BeZr2As in No. 11 / r2SCAN meta-GGA / DOS at the Fermi level 0.46 per eV per atom
Bi6Au2PtRh in No. 14 / r²SCAN+rVV10 / DOS at the Fermi level 0.48 per eV per atom
Mn5KBr12 in No. 12 / r²SCAN+U+rVV10 / DOS at the Fermi level 0.29 per eV per atom
Zn2CoZr in No. 63 / r2SCAN meta-GGA / DOS at the Fermi level 0.70 per eV per atom
Au2Ag3Y2 in No. 65 / r2SCAN meta-GGA / DOS at the Fermi level 0.41 per eV per atom
Cu2Hf3 in No. 139 / r2SCAN meta-GGA / DOS at the Fermi level 0.66 per eV per atom
HfGeTe in No. 129 / r²SCAN+rVV10 / DOS at the Fermi level 0.19 per eV per atom
Zr3Te4 in C2/m / r²SCAN+rVV10 / DOS at the Fermi level 0.51 per eV per atom
SrLa3Co2Ti2O12 in C222 / r²SCAN+U / DOS at the Fermi level 0.25 per eV per atom
Na2U3Po6 in C2/m / r²SCAN+rVV10 / DOS at the Fermi level 0.48 per eV per atom
BaMgRhSi in P4/nmm / r2SCAN meta-GGA / DOS at the Fermi level 0.35 per eV per atom
ZnNi6Ta in No. 187 / r2SCAN meta-GGA / DOS at the Fermi level 0.41 per eV per atom
Co5WTi4 in No. 123 / r2SCAN meta-GGA / DOS at the Fermi level 0.54 per eV per atom
GaHo in No. 63 / r2SCAN meta-GGA / DOS at the Fermi level 0.54 per eV per atom
ScPd3S4 in No. 223 / r2SCAN meta-GGA / DOS at the Fermi level 0.49 per eV per atom
ordered Zr0.25Ti0.75As in No. 156 / r2SCAN meta-GGA / DOS at the Fermi level 0.44 per eV per atom